Calculated properties

rutile SnO2 (space group P42/mnm), Zn on Sn's site, charge +2, spin 2, about C2v symmetry, nucleus: Sn with 6 O at 2.00 to 2.16 Å, 2.16 Å from the atom with the most spin, mean of 2 alike
functional: r²SCAN on HSE06 geometries
remark: a lower, rearranged state exists; the isotropic part lacks core polarization
isotropic ¹¹⁹Sn hyperfine coupling a: 48.6 MHz
axial ¹¹⁹Sn hyperfine coupling b (A∥ = a + 2b): 1.54 MHz